1. Tl3AsS3 [R3m]: r2SCAN and r2SCAN+rVV10 refractive index for light polarized perpendicular to the c axis 3.060, n (E ∥ c) 2.853
2. AgCu2MnS4 [#121]: r²SCAN mean atomic volume 19 Å3/atom
3. Zn2SiO4-V, calculated at 300 K: r²SCAN frequency below which phonons contribute 50% of κL 65 cm^-1, frequency below which phonons contribute 90% of κL 204 cm^-1
4. SrAu3In3 [#59]: r²SCAN superconducting gap Δ 0.036 meV, London length λL 49 nm, coherence length in the superconducting state 3200 nm, γ (with electron-phonon mass enhancement) 7.8 mJ/(K² mol of formula units), density of states at the Fermi level for both spins 0.33 per eV per atom, unscreened plasma frequency 4.8 eV